Computed values

Compound & Space group & System & Functional & Remark & Surface energy [J/m²] \\
\hline
LuCuAsO & P4/nmm & (102)-oriented surface & r2SCAN meta-GGA & - & 0.8 \\
Ta2Fe3Ge & P63/mmc & (10-12) surface & r2SCAN meta-GGA & - & 2.8 \\
strontium ruthenium tantalum oxide Sr$_{2}$RuTaO$_{6}$ & P2$_{1}$/c & (100)-oriented surface & r2SCAN meta-GGA & - & 1.4 \\
scandium zinc carbide Sc$_{3}$ZnC & Imma & (110)-oriented surface & r2SCAN meta-GGA & perhaps lowered by a distortion & 1.6 \\